Mn3Pt2 (P4/mmm), lattice parameters set to Mn3Ni2 values / PBEsol / mean distance to the nearest neighbour 2.454 Å / mean distance from the Pt site to its first shell of neighbours 2.632 Å
ScTaO4 (C2/c) / r2SCAN+D3(BJ)-ATM (remark: doubtful: it includes the strain energy of another functional's geometry) / formation energy -3.46 eV per atom